DFT results

1. Cd-doped 3C-SiC (F-43m, 7.6×10²⁰ cm⁻³, 1.56% of Si sites substituted), periodic neutral impurities, r2SCAN lattice of the undoped host, spin-orbit coupling neglected: LAK on r2SCAN geometries (remark: not checked against measurements; the valence band edge is ill-defined) calculated mean energy of the second-lowest minority-spin impurity band in the gap above the valence band edge 0.82 eV, calculated bottom of the second-lowest minority-spin impurity band in the forbidden gap, referenced to the valence band top 0.73 eV, calculated maximum energy of the second-lowest minority-spin in-gap impurity band above the VBM 0.91 eV, electron occupancy of the next-to-lowest minority-spin impurity band in the gap 4 %, on-site Cd weight of the second-lowest spin-minority impurity band within the band gap 18 %, contribution from atoms neighbouring the Cd impurity to the second-lowest-lying minority-spin defect band in the gap 39 %
2. H in place of one Rh atom 2.2 Å below the stepped Rh(211) surface, H sits at the side of the vacancy, whose formation is included: BEEF-vdW on rescaled rev-vdW-DF2 geometries (remark: the same calculation in rev-vdW-DF2 missed its lab check on pure metals) substitution energy E_sub, H on Rh site, μ_H = ½ μ(H2, gas), μ_Rh = μ(bulk Rh) 1.10 eV, impurity segregation energy, E(this site) − E(same site type 4.5 Å deep) -0.78 eV
3. hydroxylated β-Ga2O3(010) surface (5.8 terminal OH nm⁻², 5.8 bridging OH nm⁻²), reaction O-GaMe2* + H2O2 → O-GaMe(OMe)* + H2O (oxidant's insertion; following O-H* + GaMe3 → O-GaMe2* + CH4; the grafted Ga is bonded to one O and one OH of the surface), surface cell area 1.37 nm²: transition-state theory on r2SCAN+rVV10 (remark: not checked against measurements) lg(r/s⁻¹) per free surface site, gas → TS, 1 Torr, 200 °C 2.1, lg(r/s⁻¹) per free surface site, gas → TS, 1 Torr, 300 °C 1.8, lg(r/s⁻¹) per free surface site, gas → TS, 1 Torr, 400 °C 1.7, log10 of the rate constant in s⁻¹ from the adsorbed state at 100 °C 0.7, log10 of the rate constant in s⁻¹ from the adsorbed state at 200 °C 3.2, log10 of the rate constant in s⁻¹ from the adsorbed state at 300 °C 4.9
4. non-crystalline Ga-Zn oxide of metal composition Ga:Zn = 2:1, O atom (bonded to 2 Ga and 1 Zn; 3.03 Å from the defect) at interstitial H (charge -1; as H on metal; nearest metals Ga at 1.6 Å, Zn at 1.8 Å, Zn at 3.0 Å, Ga at 3.4 Å and Ga at 3.4 Å): LAK on r2SCAN geometries (remark: such values missed their lab check; a learned potential made the glass; usually not the lowest form at this charge) ¹⁷O quadrupolar coupling constant C_Q 3.02 MHz
5. 4H-SiC (space group P63mc), F on C's site next to Ti on Si's site, 4H polytype, charge 0, spin 1/2, on the hexagonal site of Si and the quasi-cubic site of C, about Cs symmetry, nucleus: Si with 3 C at 1.86 to 1.93 Å, 2.88 Å from the atom with the most spin, mean of 2 alike: r2SCAN on HSE06 geometries Voronoi atomic spin population ρ 0.105 electrons
6. gaseous Rh(CH3N(CH3)NH)Cl2: ωB97M-V//ωB97X-D3(BJ) ΔE(singlet → triplet) 25.7 kJ mol⁻¹
7. NbSi2 (space group P6222), free-standing 2.2 nm thick (0001) film, 10 atomic layers, 300 K, current along [10-10]: PBEsol + non-self-consistent spin-orbit coupling on rescaled r2SCAN geometries (remark: not checked against measurements) Sharvin conductance per unit width 9.74 G₀/nm, Sharvin conductance per unit area 0.345 ×10¹⁵ S/m², ratio of ballistic conductance per cross-sectional area to that of the bulk 0.988, conductivity relative to bulk at the same constant relaxation time 0.681
8. H-passivated Si(100)-2×1 surface made up of H–Si–Si–H dimers, band of the antisymmetric Si-O stretch of O bonded to C and Si (mixed with the O-C stretch of CH3 bonded to O; one mode per cell) at the reacting site after the step Si-H* + Si(nPr)(OMe)3 → Si-Si(nPr)(OMe)2* + MeOH, 1.2 nm² supercell: rev-vdW-DF2 (remark: the product may have lower forms) ν̃_harm 783 cm^-1